First-principles data

## CdAg2SiTe4(110) (Pmn2_1, No. 31)
DFT (r2SCAN) results
surface energy: 0.2 J/m^2